Simulation summary

SnCuFeTi in F-43m, No. 216 by r2SCAN => interband ε2 (0.5 eV) 42, interband ε2 (0.75 eV) 31, interband ε2 (1 eV) 27, interband ε2 (1.25 eV) 20, interband ε2 (1.5 eV) 16, interband ε2 (2 eV) 15